Calculated properties

Task: estimate the rev-vdW-DF2 result for the splitting of surface-bound SiH4 into surface-bound SiH3 and one hydrogen adatom on the Si termination of C54-TiSi2(111) precovered with CH3 at an areal density of 10.3 nm⁻² (1.36 nm² surface supercell) (remark: this method missed its lab check on clean surfaces' barriers; the layer has a lower arrangement that the search missed; the surface itself rearranges; may include a further rebuilding of the surface).
Answer: TS energy vs. gas-phase reactant 0.64 eV